DFT results

Q: What does PBEsol give for Mo substituting for Nb in TiNbRu4Al2 in R-3m (1 in 4) (remark: doubtful)?
A: The density of states N(E) averaged over approximately EF ± 0.4 eV is 0.387 states/eV per atom.